Calculated properties

Formula  Space group  System  Theory  Remark  Result
MnFeP2Te6  -  atomically thin sheet  DFT-PBEsol  -  work function 4.49 eV
Ag3Zn3Si2  Pmm2, orthorhombic  -  DFT-PBE  -  theoretical band gap 0.00 eV
CaMnSi  P4/nmm, tetragonal  -  DFT (r2SCAN)  -  net moment 0.81 μB/atom
TaAsCl  -  sheet, +3.2% uniaxial strain along a shortest lattice vector  DFT-PBEsol  doubtful: the cells may differ in a second way, such as a distortion that only some of them made, so their differences needn't come from the stated change  work function 5.16 eV
SnGe3O8  C2/m, monoclinic  uniaxially strained by +1% along [001]  DFT (LDA)  -  mean electron mass 0.23 m_e
VMoSi4  C2/m  -  SevenNet-0 (machine-learned potential)  -  shear modulus (Hill average) 71.95 GPa; Young's modulus (Hill average) 192.8 GPa; Poisson's ratio (Hill average) 0.340; longitudinal speed of sound in a polycrystal 7.411 km/s; transverse speed of sound in a polycrystal 3.647 km/s; elastic Debye temperature 515.1 K
potassium bismuthate (KBiO3)  Pm-3m, cubic  lattice parameters set to KNbO3 values  DFT-PBE  without LO-TO splitting  top optical phonon 774 cm-1
K5CuSb2  R-3m  -1.2% biaxial strain in the (0001) plane  DFT-PBEsol  without LO-TO splitting  top optical phonon 245 cm-1
GaBN2  P-62m  -  DFT (LDA)  -  theoretical band gap 2.18 eV
Hf2TiVO8  P2/m, monoclinic  -  DFT-PBE  -  volume 11.5 Å³/atom
hexagonal close-packed iridium  -  under biaxial strain of +2% in the (0001) plane  LAK  -  density of states within about 0.2 eV of the Fermi level 1.292 states/eV per atom; mean in-plane stress, positive in tension 10.33 GPa
CdMnSeTe  R3m  no spin  WC  doubtful: it includes the strain energy of another functional's geometry  energy relative to the ferromagnetic start 1526 meV per Mn atom